Within PET-OMAD-S (machine-learned potential), AlTa₂W in Fm3̄m, no. 225 (remark: without LO-TO splitting) is found to have a top zone-centre optical mode of 312 cm-1.
GaPt₂Sc in P6₃/mmc, no. 194 was studied in WC, where its density of states within about 0.2 eV of the Fermi energy equals 0.577 states/eV per atom.
Within GGA-PBEsol, GeLi₂SSe₃Sn in Cm, no. 8 (-1.6% biaxial strain in the (100) plane) is found to have a lowest zone-center optical phonon frequency (negative if imaginary) of 53.85 cm-1, a mean electronic dielectric constant ε∞ of 9.309 and a long-wavelength index of refraction (isotropic average) of 3.051.
Within r²SCAN, Al2Sc2Zr in I4/mmm is found to have a density of states within about 0.2 eV of the Fermi energy of 0.913 states/eV per atom, an isotropically averaged Drude plasma energy of 4.807 eV, a bare in-plane plasma frequency ωp,ab of 5.480 eV, a bare c-axis plasma frequency ωp,c of 3.046 eV, a ⟨ρλ⟩ (orientational average) of 10.16 10⁻¹⁶ Ω m² and an in-plane ρλ product of 8.059 10⁻¹⁶ Ω m².
Within r²SCAN, Al₃Ga₂O₈ in C2/m, no. 12 (-1% biaxial strain in the (010) plane) is found to have a lattice parameter along the a axis of 9.631 angstrom, a lattice parameter b of 5.748 angstrom, a lattice parameter c of 4.847 angstrom, a ρ of 4.643 g/cm³, a mean nearest-neighbour distance of 1.849 angstrom and a shortest Al–neighbor distance in the first coordination shell of 1.864 angstrom.
BaPdO3 in P63mc was studied in GGA-PBEsol (remark: without LO-TO splitting), where its top zone-centre optical mode equals 600 cm-1.
GeSeSnTe in R3m, no. 160 (at 1.5 GPa) was studied in HSE, where its calculated bandgap energy equals 0.56 eV.
Within PBE0, GeO₈Ti₃ in C222, no. 21 (remark: doubtful: it includes the strain energy of another functional's geometry) is found to have a formation energy referenced to the I41/amd phases of TiO₂ and GeO₂ of 10.21 meV atom⁻¹.